DFT results

Q: What does MS1 give for Ca2GeS3 in P-3m1, trigonal?
A: The electron effective mass is 0.38 m0.

Q: What does DFT-r2SCAN give for Sc2InN3 in P-3m1, trigonal ((0001) biaxial strain, ε = -2.4%)?
A: The out-of-plane strain normal to (0001) is 1.189 %.

Q: What does PET-OMAD-S (machine-learned potential) give for Sc6As2PS3 in C2/m, monoclinic?
A: The lowest optical phonon frequency at Γ (imaginary shown as negative) is 125.3 cm^-1.

Q: What does DFT-r2SCAN give for TaNb2V3Mn6 in Cmmm, orthorhombic?
A: The ρ is 9.081 g/cc, the mean nearest-neighbor separation is 2.538 angstrom, the lattice parameter along the a axis is 4.178 angstrom, the cell length b is 12.56 angstrom, the unit cell dimension c is 5.919 angstrom and the average bond length from Nb to its 14 closest atoms is 2.759 angstrom.

Task: estimate the r²SCAN+SOC result for Ta2Se3 in P21/m, monoclinic ((010) biaxial strain, ε = -1%).
Answer: density of states within about 0.2 eV of the Fermi energy 0.369 states/eV per atom, E_strained − E_unstrained 1.965 meV atom⁻¹ and half-trace of the in-plane stress tensor (compression negative) -1.560 GPa

Task: estimate the r²SCAN+D3(BJ) result for Li2TeIBr5 in Cm, monoclinic (+2% [100] uniaxial strain, lateral dimensions fixed).
Answer: lowest optical phonon frequency at Γ (imaginary shown as negative) 57.17 cm^-1

Task: estimate the DFT-PBEsol result for cubic perovskite yttrium monoaluminate in Pm-3m, cubic.
Answer: electron effective mass 0.45 m0

Task: estimate the DFT-PBEsol result for Ti6In2C in P4/mmm, tetragonal.
Answer: ρ 6.118 g/cc, mean nearest-neighbor separation 2.460 angstrom, lattice parameter along the a axis 4.191 angstrom, unit cell dimension c 8.173 angstrom and mean distance between the carbon site and the 6 closest atoms 2.110 angstrom

Q: What does DFT-r2SCAN give for LuY2Cu in P4/mmm, tetragonal (using the LaY2Cu cell parameters)?
A: The density of states within about 0.2 eV of the Fermi energy is 1.451 states/eV per atom, the ⟨v_F⟩ is 2.407 10⁵ m/s, the direction-averaged Drude plasma frequency is 3.148 eV, the ω_p (basal plane) is 3.623 eV, the Drude plasma energy ħω_p along the c axis is 1.864 eV and the orientationally averaged ρλ figure of merit is 16.53 10⁻¹⁶ Ω m².

Q: What does DFT-HSE06 give for NaBaHgSb in F-43m?
A: The theoretical band gap is 1.2 eV.

Task: estimate the MACE-MPA-0 (machine-learned potential) result for Ca2HfSe4 in I4/mmm.
Answer: volume per atom 28 Å3/atom

Task: estimate the GAM result for MgCu2Se2 in P-3m1, trigonal.
Answer: lowest optical phonon frequency at Γ (imaginary shown as negative) 23.94 cm^-1